Calculations on a sheet of CoTe2 in P-3m1 (1 layer) with LDA yield a density of states within about 0.2 eV of the Fermi energy of 0.646 states/eV per atom.
With PBEsol, we obtain for the (100) face of SrFe$_2$O$_3$ in Cmmm (7.7 Å film) a density of states within about 0.2 eV of the Fermi energy of 0.589 states/eV per atom, a DOS spin polarization near E$_F$ of -92.58 % and a maximum atom-resolved spin moment of 2.928 μB.
With revPBE, we obtain for the (001) face of NiAl$_4$ in I4/m (3.9 Å film) (remark: doubtful) a density of states within about 0.2 eV of the Fermi energy of 0.734 states/eV per atom.
With PBE+D2, we obtain for the (100) face of B31 NiSi (10.2 Å film) a density of states within about 0.2 eV of the Fermi energy of 0.432 states/eV per atom.